Computed values

Within r2SCAN+rVV10, the reaction Ga-O + CH3OH → Ga-OCH3 + H-O of one molecule with one Ga-O bond in InGaZnO<sub>4</sub> (amorphous) (for one 1.84 Å Ga–O bond chosen for its low-energy transition state, attacked Ga coordinated by 4 O, leaving O by 3 Ga, Ga–O–Ga angles 114° and 152° to that bond) (remark: this method missed its lab check on reaction energies; a learned potential made the glass; other bonds change too; the search is unsure in glasses with a metal; the attacked bond doesn't fully break) is found to have a ΔG<sub>r</sub> (T = 25 °C, p<sub>i</sub> = 1 bar for every gas) of 1.16 eV, a ΔG<sub>r</sub> (T = 400 °C, p<sub>i</sub> = 1 bar for every gas) of 1.92 eV and a ΔG<sub>r</sub> (T = 900 °C, p<sub>i</sub> = 1 bar for every gas) of 2.90 eV.
Within r2SCAN+rVV10, the reaction Si-O + CH3OH → Si-OCH3 + H-O of one molecule with one Si-O bond in B/P co-doped amorphous silica (3 B and 2 P per 14 Si, Si<sub>28</sub>B<sub>6</sub>P<sub>4</sub>O<sub>75</sub> supercell) (scission of a representative 1.62 Å bond, with 4 O around the attacked silicon and 2 Si subtending 143° at the leaving oxygen) (remark: this method missed its lab check on reaction energies; the glass is a bond-switching model) is found to have a ΔG<sub>r</sub> (T = 25 °C, p<sub>i</sub> = 1 bar for every gas) of 1.00 eV, a ΔG<sub>r</sub> (T = 400 °C, p<sub>i</sub> = 1 bar for every gas) of 1.69 eV and a ΔG<sub>r</sub> (T = 900 °C, p<sub>i</sub> = 1 bar for every gas) of 2.55 eV.